[DFT-r2SCAN] InGaZnO4 in the amorphous phase, O atom (bonded to 2 In and 1 Ga; 2.97 Å from the defect) at an O vacancy holding one H (charge +1; as H on metal; the missing O was bonded to 2 Ga and 1 Zn; nearest metals Ga at 1.8 Å, Zn at 2.0 Å, Ga at 2.8 Å, Zn at 3.2 Å and In at 3.3 Å) (remark: not checked against measurements; a learned potential made the glass; without the cell's charged background, about 0.2 eV higher per unit of positive charge; with the core hole its sign may differ): initial-state O 1s binding-energy shift (relative to its element's mean in the defect-free film) = 0.46 eV, initial-state O 1s binding-energy shift (relative to the same atom without the defect) = -0.11 eV